{"compound": "trigonal Ag5Cu", "space_group": "P-3m1", "method": "EAM (force field)", "elastic constant C44 [GPa]": 28.27, "Poisson's ratio (Hill average)": 0.363, "longitudinal speed of sound in a polycrystal [km/s]": 3.886, "transverse speed of sound in a polycrystal [km/s]": 1.803, "elastic Debye temperature [K]": 237.9}
{"compound": "tetragonal K3AuI2", "space_group": "I4/mmm", "method": "PET-MAD-S 1.6 (machine-learned potential)", "elastic constant C44 [GPa]": 3.73, "Poisson's ratio (Hill average)": 0.266, "longitudinal speed of sound in a polycrystal [km/s]": 2.364, "transverse speed of sound in a polycrystal [km/s]": 1.336, "elastic Debye temperature [K]": 127.3}